Calculated properties

Task: estimate the PBE result for the (100) surface of Al2Ga3P5 (I-4m2) (7.8 Å film).
Answer: calculated minimum direct band gap 1.815 eV